Computed values

Calculations on substitutional As on the Se site (site 1 of 3) in SnCuLa3Se7 [P63] (1 in 14) with r²SCAN yield an a-axis length of 10.74 Å, a c-axis length of 6.401 Å, a ⟨dNN⟩ at the dopant site of 2.477 Å and a volume change per atom of -0.160 %.
Calculations on substitutional Zn on the Al site (site 4 of 6) in Al6AgNiRu2 [C2] (1 in 18) with r²SCAN yield an a-axis length of 4.426 Å, a length of lattice vector b of 14.14 Å, a c-axis length of 4.428 Å, an average distance from the dopant site to its 14 nearest neighbors of 2.820 Å and a volume change per atom of 0.149 %.
With r²SCAN, we obtain for F substituting for O (site 5 of 5) in CaH2ZnSiO5 [Cc] (1 in 20) an a-axis length of 5.124 Å, a length of lattice vector b of 16.02 Å, a c-axis length of 5.459 Å, an average distance from the dopant site to its 2 nearest neighbors of 1.985 Å and a volume change per atom of 2.084 %.
Calculations on substitutional Zr on the Ta site in AlNb2Ta [P4/mmm] (1 in 8) with r²SCAN yield an a-axis length of 3.407 Å, a c-axis length of 6.046 Å, an average distance from the dopant site to its 14 nearest neighbors of 3.061 Å and a volume change per atom of 0.673 %.
With r²SCAN, we obtain for CuYSrSeTe2 [Cmcm] an a-axis length of 4.283 Å, a length of lattice vector b of 14.39 Å and a c-axis length of 10.81 Å.
Calculations on substitutional Sc on the Ti site in GaIr2Ti [P4/mmm] (1 in 8) with r²SCAN yield an a-axis length of 4.101 Å, a c-axis length of 3.438 Å, an average distance from the dopant site to its 12 nearest neighbors of 2.792 Å and a volume change per atom of 0.607 %.
Calculations on Al7Ga5 [C2/m] with r²SCAN yield an a-axis length of 14.74 Å, a length of lattice vector b of 2.835 Å, a c-axis length of 10.75 Å, a density ρ of 4.497 g/cm³, a mean nearest-neighbor separation of 2.813 Å and a β (conventional cell) of 117.9 °.
With PBEsol, we obtain for substitutional Sb on the S site (site 3 of 7) in a sheet of W5S7Se3 (1 in 14) an a-axis length of 3.192 Å, a length of lattice vector b of 27.54 Å, a vertical distance between the top and bottom atoms of 3.816 Å, an average distance from the dopant site to its 3 nearest neighbors of 2.778 Å and a change in the in-plane area per atom of 0.359 %.
With r²SCAN, we obtain for In5Zn2Zr4 [P2/m] an a-axis length of 7.479 Å, a length of lattice vector b of 3.221 Å and a c-axis length of 9.550 Å.
With r²SCAN, we obtain for substitutional Nb on the Si site (site 3 of 5) in SiC [P3m1] (1 in 35) an a-axis length of 3.091 Å, a c-axis length of 12.64 Å, an average distance from the dopant site to its 4 nearest neighbors of 2.059 Å and a volume change per atom of 1.205 %.
With PBEsol, we obtain for a (010) film of Mn2GeO4 (about 14 Å thick) (remark: not the ground state) an a-axis length of 2.949 Å, a length of lattice vector b of 5.237 Å, a mean nearest-neighbor separation of 1.946 Å and a vertical distance between the top and bottom atoms of 12.59 Å.
Calculations on a sheet of Pt3TeS2Se3 with r²SCAN yield an a-axis length of 3.691 Å, a length of lattice vector b of 19.18 Å and a vertical distance between the top and bottom atoms of 2.860 Å.
With HSE06, we obtain for substitutional Ge on the Sn site in SnCd2Se4 [I-4] (1 in 5) an a-axis length of 5.844 Å, a c-axis length of 11.87 Å, an average distance from the dopant site to its 4 nearest neighbors of 2.377 Å and a volume change per atom of -1.277 %.
With r²SCAN, we obtain for substitutional P on the O site (site 5 of 8) in Zn6CdMgO8 [Pm] (1 in 16) an a-axis length of 5.706 Å, a length of lattice vector b of 3.306 Å, a c-axis length of 10.79 Å, an average distance from the dopant site to its 4 nearest neighbors of 2.329 Å and a volume change per atom of 3.416 %.
With r²SCAN, we obtain for substitutional Sn on the Nb site in NbAgCs2Se4 [Fddd] (1 in 4) an a-axis length of 6.264 Å, a length of lattice vector b of 14.53 Å, a c-axis length of 25.61 Å, an average distance from the dopant site to its 4 nearest neighbors of 2.531 Å and a volume change per atom of 0.629 %.
Calculations on Ge4STe3 [Cm] with r²SCAN yield an a-axis length of 23.97 Å, a length of lattice vector b of 8.113 Å and a c-axis length of 4.407 Å.
Calculations on SnCdSe2 [P4/mmm] with PBEsol yield an a-axis length of 4.094 Å, a c-axis length of 5.781 Å, a density ρ of 6.669 g/cm³, a mean nearest-neighbor separation of 2.891 Å and a minimum nearest-neighbour distance of 2.891 Å.
With r²SCAN, we obtain for substitutional Pt on the Mn site (11-fold site) in Mn2Ge [P63/mmc] (1 in 24) an a-axis length of 4.272 Å, a c-axis length of 5.330 Å, an average distance from the dopant site to its 11 nearest neighbors of 2.717 Å and a volume change per atom of 1.978 %.
Calculations on substitutional Hg on the Al site (site 2 of 2) in Al3InAs4 [Pmm2] (1 in 12) with r²SCAN yield an a-axis length of 4.102 Å, a length of lattice vector b of 8.190 Å, a c-axis length of 5.818 Å, an average distance from the dopant site to its 4 nearest neighbors of 2.617 Å and a volume change per atom of 1.247 %.
Calculations on SnGe2Si5 [P1] with r²SCAN yield an a-axis length of 3.982 Å, a length of lattice vector b of 6.905 Å and a c-axis length of 6.917 Å.
Calculations on substitutional Ge on the Mg site in trirutile Ta2MgO6 (1 in 4) with HSE06 yield an a-axis length of 4.749 Å, a c-axis length of 9.276 Å, an average distance from the dopant site to its 6 nearest neighbors of 2.209 Å and a volume change per atom of 2.109 %.
Calculations on Ir3W [Pm-3m] with r²SCAN yield an a-axis length of 3.877 Å.
With HSE06, we obtain for Ti substituting for Sb in KB2SbO6 [R-3] (1 in 4) an a-axis length of 4.931 Å, a c-axis length of 18.11 Å, an average distance from the dopant site to its 6 nearest neighbors of 1.933 Å and a volume change per atom of 0.103 %.
Calculations on Ga4Ca3Si2 [C2/m] with r²SCAN yield an a-axis length of 11.39 Å, a length of lattice vector b of 4.154 Å, a c-axis length of 8.413 Å, a density ρ of 3.831 g/cm³, a mean nearest-neighbor separation of 2.657 Å and a β (conventional cell) of 97.48 °.
Calculations on P substituting for O (next to 1 Cd and 3 Zn) in Mg2CdZnO4 [P3m1] (1 in 16) with r²SCAN yield an a-axis length of 3.349 Å, a c-axis length of 10.95 Å, an average distance from the dopant site to its 4 nearest neighbors of 2.311 Å and a volume change per atom of 3.285 %.
Calculations on substitutional Si on the Al site in AlPt6Ta [P4/mmm] (1 in 4) with r²SCAN yield an a-axis length of 3.934 Å, a c-axis length of 7.874 Å, an average distance from the dopant site to its 12 nearest neighbors of 2.767 Å and a volume change per atom of 0.099 %.
Calculations on substitutional Pb on the Ge site (next to 5 Ni and 4 Pt) in Ni3PtGe2 [P4mm] (1 in 8) with r²SCAN yield an a-axis length of 3.622 Å, a c-axis length of 6.125 Å, an average distance from the dopant site to its 9 nearest neighbors of 2.673 Å and a volume change per atom of 3.530 %.
Calculations on substitutional Pb on the In site in SnIn2O5 [Cmcm] (1 in 8) with r²SCAN yield an a-axis length of 4.037 Å, a length of lattice vector b of 10.83 Å, a c-axis length of 10.56 Å, an average distance from the dopant site to its 6 nearest neighbors of 2.295 Å and a volume change per atom of 1.954 %.
With r²SCAN, we obtain for Sn3Ge5Si4 [Pm] an a-axis length of 7.119 Å, a length of lattice vector b of 4.105 Å, a c-axis length of 10.10 Å and a β (conventional cell) of 90.07 °.
With PBEsol, we obtain for Hf substituting for Ta in TaCo2 [Fd-3m] (1 in 8) an a-axis length of 6.661 Å, an average distance from the dopant site to its 16 nearest neighbors of 2.817 Å and a volume change per atom of 0.803 %.
Calculations on Ir4FeCr4 [Imm2] with r²SCAN yield an a-axis length of 3.659 Å, a length of lattice vector b of 7.831 Å, a c-axis length of 7.924 Å and an average distance between Cr and its 12 nearest neighbours of 2.610 Å.
Calculations on substitutional As on the Sn site (10-fold site) in Sn2PdAu3In3 [P3m1] (1 in 8) with r²SCAN yield an a-axis length of 4.528 Å, a c-axis length of 11.78 Å, an average distance from the dopant site to its 10 nearest neighbors of 3.113 Å and a volume change per atom of -0.588 %.